First-principles data

| compound | space group | system | theory | result |
|---|---|---|---|---|
| Rb2Sn2O3 | R-3m, rhombohedral | - | Boltzmann equation in r2SCAN | average phonon broadening relative to mode frequency at 300 K from the BTE with the r2SCAN functional 12.64 % |
| Rb3NbO4 | Pnma, orthorhombic | - | Boltzmann equation in r2SCAN | average phonon broadening relative to mode frequency at 300 K from the BTE with the r2SCAN functional 13.28 % |
| Ag2MgGeO4 | I-4 | - | Boltzmann equation in r2SCAN | average phonon broadening relative to mode frequency at 300 K from the BTE with the r2SCAN functional 11.15 % |
| Ca3UN4 | I4/mmm, tetragonal | - | Boltzmann equation in r2SCAN | average phonon broadening relative to mode frequency at 300 K from the BTE with the r2SCAN functional 19.20 % |
| ordered Mg0.25Hg0.75Se | P-43m, cubic | - | Boltzmann equation in r2SCAN | average phonon broadening relative to mode frequency at 300 K from the BTE with the r2SCAN functional 10.20 % |
| Si2Se | Cmcm, orthorhombic | temperature: 300, grain: 1 | Boltzmann equation in r2SCAN+rVV10 | average phonon broadening relative to mode frequency at 300 K from the BTE with the r2SCAN functional 0.63 %; fraction of the phonon thermal conductivity carried by interband tunneling at 300 K (r2SCAN BTE) 0.27 % |
| Pb2ScSbO6 | C2/c | - | Boltzmann equation in r2SCAN | average phonon broadening relative to mode frequency at 300 K from the BTE with the r2SCAN functional 8.50 % |
| Sc4GeTe4 | P4_1, tetragonal | temperature: 300 | Boltzmann equation in r2SCAN+rVV10 | average phonon broadening relative to mode frequency at 300 K from the BTE with the r2SCAN functional 1.03 %; fraction of the phonon thermal conductivity carried by interband tunneling at 300 K (r2SCAN BTE) 6.20 % |